DFT results

Cd5SSe3Te [R3m] by r2SCAN -> E_form -0.60 eV atom⁻¹